Calculations on a (10-1)-oriented Zn2GeSiN4 surface (space group P21) with r2SCAN yield a surface energy of 1.95 J/m².

Calculations on a (011)-oriented MgPtIn surface (space group Pnma) with r2SCAN+rVV10 yield a surface energy of 1.35 J/m².

With r2SCAN, we obtain for a (0001)-oriented Cd2Ti3O8 surface (space group P63mc) (remark: may be polar) a surface energy of 0.95 J/m².

Calculations on a (10-10)-oriented Zr4SiC3 surface (space group P63/mmc) with r2SCAN yield a surface energy of 1.90 J/m².

With r2SCAN, we obtain for a (0001)-oriented PbCu2SiS4 surface (space group P3221) a surface energy of 0.35 J/m².

Calculations on a (310)-oriented SmTh3N4 surface (space group Pm-3m) with r2SCAN yield a surface energy of 1.51 J/m².

With r2SCAN, we obtain for the (01-18) surface of Mg4TeSe3 (space group R-3m) a surface energy of 0.36 J/m².

With r2SCAN+rVV10, we obtain for a (11-1)-oriented TlCu2Te3 surface (space group Cc) a surface energy of 0.48 J/m².